DFT results

When Hg2CdTe2S [Cmc21] is calculated with r2SCAN+rVV10, the enthalpy of formation is -0.31 eV per atom. We ran r2SCAN on tetragonal BaIr₂P₂ [I4/mmm] and found that its enthalpy of formation is -0.98 eV per atom. When hexagonal Ti₂Ta [P6/mmm] is calculated with r2SCAN, the enthalpy of formation is 0.05 eV per atom. We ran r2SCAN on cubic MgZrNi₄ [F-43m] and found that its enthalpy of formation is -0.38 eV per atom.